[r²SCAN] Sc4NiIr3 (I4/mmm): states at Fermi level with spin-orbit coupling = 0.42 per eV per atom, cohesive energy with spin-orbit coupling = 5.93 eV/atom
[r2SCAN+rVV10] orthorhombic K3Pt2S4 (Cmcm): states at Fermi level with spin-orbit coupling = 0.42 per eV per atom, cohesive energy with spin-orbit coupling = 3.86 eV/atom
[r²SCAN] cubic YPtCuIn (F-43m): states at Fermi level with spin-orbit coupling = 0.47 per eV per atom
[r²SCAN] orthorhombic Sr2Pt2In (Immm): states at Fermi level with spin-orbit coupling = 0.49 per eV per atom
[r²SCAN] HfZrTa4 (F-43m): states at Fermi level with spin-orbit coupling = 1.94 per eV per atom, cohesive energy with spin-orbit coupling = 6.85 eV/atom
[r²SCAN] ThCoC2 (Amm2): states at Fermi level with spin-orbit coupling = 0.48 per eV per atom
[r2SCAN+rVV10] hexagonal SrPdSb (P6_3/mmc): states at Fermi level with spin-orbit coupling = 0.79 per eV per atom
[r²SCAN] hexagonal NiAuSe2 (P6_3/mmc): states at Fermi level with spin-orbit coupling = 0.28 per eV per atom
[r²SCAN] tetragonal La2MgIr4Sb3 (P-4m2): states at Fermi level with spin-orbit coupling = 0.43 per eV per atom
[r²SCAN] LaWGe3 (P63/mmc): states at Fermi level with spin-orbit coupling = 0.26 per eV per atom
[r²SCAN] trigonal V4W3Ru2 (P-3m1): states at Fermi level with spin-orbit coupling = 0.58 per eV per atom, cohesive energy with spin-orbit coupling = 6.13 eV/atom
[r2SCAN+rVV10] trigonal Cs3AgSn2Cl9 (P-3m1): states at Fermi level with spin-orbit coupling = 0.24 per eV per atom
[r²SCAN] Mo2CoPt (Pmm2): states at Fermi level with spin-orbit coupling = 0.48 per eV per atom
[r²SCAN] monoclinic Cu2CrTe3 (C2/m): states at Fermi level with spin-orbit coupling = 0.34 per eV per atom
[r²SCAN] monoclinic U2Np3TaN6 (C2/m): states at Fermi level with spin-orbit coupling = 0.76 per eV per atom
[r²SCAN] tetragonal Zr3Co2Au (P4/mmm): states at Fermi level with spin-orbit coupling = 0.63 per eV per atom